formula & system & method & remark & result \\
\hline
a Si dangling bond (backed by three O) near the interface of SiO2 on Si(001) (model 2) & 2.6 Å into the amorphous SiO2 from interface 1, Fermi level at the VBM of Si, against H2 molecules & DFT-HSE06 & one site in one model; its depth differs with its charge; not checked against measurements & formation energy from the H-passivated site (charge +1) 1.97 eV \\
SiO₂ on Si₀.₇₅Ge₀.₂₅(110) strained to the silicon lattice & Si dangling bond (backed by three Si, a centre of the Pb family) near the interface, 1.0 Å into the Si0.75Ge0.25 from interface 1, Fermi level at the VBM of Si0.75Ge0.25, against H2 molecules & DFT-r2SCAN & one site in one model; not checked against measurements & formation energy from the H-passivated site (charge +1) 1.43 eV; formation energy from the H-passivated site (charge 0) 1.11 eV; formation energy from the H-passivated site (charge -1) 1.51 eV \\
Si DB with three O nearest neighbours near the interface of SiO₂/4H-SiC, polar faces & 4.6 Å into the amorphous SiO2 from interface 1, the Si face, (0001), of 4H-SiC against SiO2, Fermi level at the VBM of 4H-SiC, against H2 molecules & DFT-HSE06 & one site in one model; not checked against measurements & formation energy from the H-passivated site (charge +1) -0.09 eV; formation energy from the H-passivated site (charge 0) 1.98 eV; formation energy from the H-passivated site (charge -1) 5.08 eV \\
near-interface Ge dangling-bond defect backed by one Ge and two O in GeO₂ on Ge(001) (model 2) & in a-GeO₂ 1.2 Å from interface 1, Fermi energy at the Ge valence-band edge, against the isolated H₂ molecule & HISS & one site in one model; not checked against measurements & formation energy from the H-passivated site (charge +1) 0.35 eV; formation energy from the H-passivated site (charge 0) 1.10 eV; formation energy from the H-passivated site (charge -1) 1.76 eV \\
N3≡Si• dangling bond near the Si₃N₄/Al₀.₂₅Ga₀.₇₅N polar-face interfaces & 1.0 Å into the amorphous Si3N4 from interface 2, the N face, (000-1), of Al0.25Ga0.75N against Si3N4, Fermi level at the VBM of Al0.25Ga0.75N, against H2 molecules & DFT-r2SCAN & one site in one model; not checked against measurements & formation energy from the H-passivated site (charge +1) -0.92 eV; formation energy from the H-passivated site (charge 0) 1.62 eV; formation energy from the H-passivated site (charge -1) 4.55 eV \\
trivalent silicon defect bonded to three Si atoms near the interface of HfO₂/SiO₂ on Si(001) & 0.7 Å into the Si from interface 4, the lower (001) face of Si against SiO2, Fermi level at the VBM of Si, against H2 molecules & HISS & one site in one model; not checked against measurements & formation energy from the H-passivated site (charge +1) 1.11 eV; formation energy from the H-passivated site (charge 0) 1.11 eV; formation energy from the H-passivated site (charge -1) 2.22 eV \\
an As dangling bond (backed by one As, one Ga and one In) near the interface of Al2O3 on As-terminated In0.5Ga0.5As(001) & 1.3 Å into the In0.5Ga0.5As from interface 2, the lower As-terminated (001) face of In0.5Ga0.5As against Al2O3, Fermi level at the VBM of In0.5Ga0.5As, against H2 molecules & DFT-HSE06 & one site in one model; not checked against measurements & formation energy from the H-passivated site (charge 0) 0.70 eV; formation energy from the H-passivated site (charge -1) 0.54 eV \\
an O dangling bond (backed by one Al) near the interface of amorphous Al2O3 on monolayer WSe2 & 1.0 Å into the amorphous Al2O3 from interface 2, Fermi level at the VBM of monolayer WSe2, against H2 molecules & HISS & one site in one model; not checked against measurements & formation energy from the H-passivated site (charge 0) 2.99 eV \\
N3≡Ga• dangling bond near the Si₃N₄/GaN polar-face interfaces & Si₃N₄/Ga-polar GaN(0001) interface 1, 0.6 Å away on the GaN side, EF = EV(GaN), relative to H₂ molecules & HISS & one site in one model; the defect moves or rebonds away from this site; not checked against measurements & formation energy from the H-passivated site (charge -1) 4.00 eV \\